the gas-phase ion-pair formation e⁻ + Ru(NH2)(hfac)(CO)2 → Ru(NH2)(CO)2⁺ + hfac⁻ + e⁻, hfac: hexafluoroacetylacetonato by B2GP-PLYP-D3(BJ)//ωB97X-D3(BJ) (remark: not checked against measurements; a ground state's spin is unsure) -> thermodynamic threshold (T = 0 K) 7.71 eV
gas-phase reaction e + PH2(NiPr2) → PH2 + NiPr2⁺ + 2e with rearrangement of the cation by CCSD(T)//ωB97X-D3(BJ) (remark: not checked against measurements) -> thermodynamic threshold (T = 0 K) 7.40 eV
the gas-phase ion-pair formation e⁻ + HfH(NMe2) → HfH⁻ + NMe2⁺ (rearranged) + e⁻ by r2SCAN-D4//ωB97X-D3(BJ) (remark: not checked against measurements; the spin-orbit correction may lower a closed shell slightly too much) -> thermodynamic threshold (T = 0 K) 9.49 eV
gas-phase dissociative electron attachment e⁻ + TeH(NEt2) → Te(NEt2)⁻ + H by B2GP-PLYP-D3(BJ)//ωB97X-D3(BJ) (remark: not checked against measurements) -> thermodynamic threshold (T = 0 K) 0.79 eV
gas-phase dissociative ionization e⁻ + SnF(hmds) → Sn(hmds) + F⁺ + 2 e⁻, hmds: bis(trimethylsilyl)amido by r2SCAN-D4//ωB97X-D3(BJ) (remark: not checked against measurements) -> thermodynamic threshold (T = 0 K) 22.81 eV
gas-phase ion-pair formation e⁻ + Y(NH2)(NEtMe)2 → Y(NEtMe)2⁺ (rearranged) + NH2⁻ + e⁻ by B2GP-PLYP-D3(BJ)//ωB97X-D3(BJ) (remark: not checked against measurements) -> thermodynamic threshold (T = 0 K) 8.31 eV
gas-phase ion-pair formation e⁻ + MoCl(NMe2) → MoCl⁻ + NMe2⁺ (rearranged) + e⁻ by B2GP-PLYP-D3(BJ)//ωB97X-D3(BJ) (remark: not checked against measurements; a ground state's spin is unsure) -> thermodynamic threshold (T = 0 K) 7.80 eV
the gas-phase dissociative electron attachment e⁻ + PdCl2(cod) → PdCl2⁻ + cod, cod: 1,5-cyclooctadiene by r2SCAN-D4//ωB97X-D3(BJ) (remark: not checked against measurements) -> thermodynamic threshold (T = 0 K) -0.77 eV
the gas-phase dissociative electron attachment e⁻ + SeH(NiPr2) → Se(NiPr2)⁻ + H by ωB97M-V//ωB97X-D3(BJ) (remark: not checked against measurements) -> thermodynamic threshold (T = 0 K) 1.29 eV
gas-phase ion-pair formation e⁻ + SnCl3(NMe2) → SnCl3⁻ + NMe2⁺ (rearranged) + e⁻ by ωB97M-V//ωB97X-D3(BJ) (remark: not checked against measurements) -> thermodynamic threshold (T = 0 K) 4.14 eV
gas-phase dissociative electron attachment e⁻ + SiEt3Cl → SiEt2Cl + C2H5⁻ by CCSD(T)//ωB97X-D3(BJ) (remark: not checked against measurements) -> thermodynamic threshold (T = 0 K) 4.04 eV
gas-phase dissociative ionization e⁻ + ScCl3(NMe3) → ScCl3 + NMe3⁺ + 2 e⁻ by r2SCAN-D4//ωB97X-D3(BJ) (remark: not checked against measurements) -> thermodynamic threshold (T = 0 K) 9.27 eV
the gas-phase dissociative electron attachment e⁻ + Fe(C6H6)(C4H6) → Fe(C4H6)⁻ + C6H6, ligand: butadiene by B2GP-PLYP-D3(BJ)//ωB97X-D3(BJ) (remark: not checked against measurements; the double hybrid and the other functionals disagree; a ground state's spin is unsure) -> thermodynamic threshold (T = 0 K) 2.95 eV
gas-phase ion-pair formation e⁻ + SbMe2(OSiMe3) → SbMe(OSiMe3)⁺ + CH3⁻ + e⁻ by CCSD(T)//ωB97X-D3(BJ) (remark: not checked against measurements) -> thermodynamic threshold (T = 0 K) 9.54 eV
gas-phase dissociative electron attachment e⁻ + PtCl2(tmeda) → PtCl2⁻ + tmeda, tmeda: tetramethylethylenediamine by r2SCAN-D4//ωB97X-D3(BJ) (remark: not checked against measurements) -> thermodynamic threshold (T = 0 K) -0.13 eV
gas-phase reaction e + (MgBr2)2 → MgBr2⁺ + MgBr2 + 2e (dissociative ionisation) by CCSD(T)//ωB97X-D3(BJ) (remark: not checked against measurements) -> thermodynamic threshold (T = 0 K) 12.17 eV
the gas-phase dissociative electron attachment e⁻ + LaEt2(OH) → LaEt(OH) + C2H5⁻ by CCSD(T)//ωB97X-D3(BJ) (remark: not checked against measurements) -> thermodynamic threshold (T = 0 K) 2.74 eV
gas-phase ion-pair formation e⁻ + FeCpEt(CO)2 → FeCpEt(CO)⁻ (rearranged) + CO⁺ + e⁻ by ωB97M-V//ωB97X-D3(BJ) (remark: not checked against measurements; the double hybrid and the other functionals disagree) -> thermodynamic threshold (T = 0 K) 14.38 eV
gas-phase dissociative ionization e⁻ + Zr(NHMe)(NMe2)3 → Zr(NHMe)(NMe2)2 + NMe2⁺ (rearranged) + 2 e⁻ by r2SCAN-D4//ωB97X-D3(BJ) (remark: not checked against measurements) -> thermodynamic threshold (T = 0 K) 9.46 eV
gas-phase dissociative electron attachment e⁻ + CrO2(OiPr)2 → CrO(OiPr)2⁻ + O by r2SCAN-D4//ωB97X-D3(BJ) (remark: not checked against measurements; the double hybrid and the other functionals disagree) -> thermodynamic threshold (T = 0 K) 3.99 eV